Calculated properties

The reaction Si-O + HCl → Si-Cl + H-O of one molecule with one Si-O bond in SiO₂ (amorphous, low density) (encounter complex before reaction at one typical 1.62 Å bond, first shell of attacked Si: 4 O, of departing O: 2 Si, angle at O 129°) was studied in r²SCAN+rVV10 (remark: the glass is a bond-switching model), where its Si–O distance for the scissile bond (attacked to departing atom) equals 1.63 Å, its interatomic distance from the attacked Si center to the Cl of the reacting molecule equals 3.87 Å, its d(Cl_molecule–H_transferred) equals 1.28 Å and its d(O_leaving–H_transferred) equals 2.28 Å.

Within r²SCAN+rVV10, the reaction Si-O + CH3OH → Si-OCH3 + H-O of one molecule with one Si-O bond in porous methylated silica glass (SiCOH) containing two CH3 groups per three Si (modeled by Si₂₇C₁₈O₄₅H₅₄) (unreacted molecule next to one representative bond, d(Si–O) = 1.62 Å, ∠Si–O–Si = 150°, attacked Si bound to 3 O + 1 C, leaving O to 2 Si) (remark: the glass is a bond-switching model) is found to have a Si–O distance for the scissile bond (attacked to departing atom) of 1.64 Å, an interatomic distance from the attacked Si center to the O of the reacting molecule of 3.98 Å, a d(O_molecule–H_transferred) of 0.97 Å and a d(O_leaving–H_transferred) of 2.48 Å.

The reaction Si-O + H2S → Si-SH + H-O of one molecule with one Si-O bond in phosphosilicate glass (PSG) with P:Si = 1:8 (Si₃₂P₄O₇₄ model) (reactant complex, one 1.63 Å Si–O bond chosen for a low-energy product, attacked Si bonded to 4 O, leaving O bonded to 2 Si at 137° to the reacting bond) was studied in r²SCAN+rVV10 (remark: the glass is a bond-switching model), where its Si–O distance for the scissile bond (attacked to departing atom) equals 1.63 Å, its interatomic distance from the attacked Si center to the S of the reacting molecule equals 4.51 Å, its d(S_molecule–H_transferred) equals 1.34 Å and its d(O_leaving–H_transferred) equals 4.11 Å.

Within r²SCAN+rVV10, the reaction Si-O + CH3OH → Si-OCH3 + H-O of one molecule with one Si-O bond in BPSG (Si₂₈B₆P₄O₇₅ model, Si:B:P = 14:3:2) (at one 1.63 Å bond picked for a low transition state, with the attacked Si bonded to 4 O, and the leaving O to 1 P and 1 Si at an angle of 151° to the bond, in the product) (remark: the glass is a bond-switching model) is found to have a Si–O distance for the scissile bond (attacked to departing atom) of 3.31 Å, an interatomic distance from the attacked Si center to the O of the reacting molecule of 1.63 Å, a d(O_molecule–H_transferred) of 1.51 Å and a d(O_leaving–H_transferred) of 1.01 Å.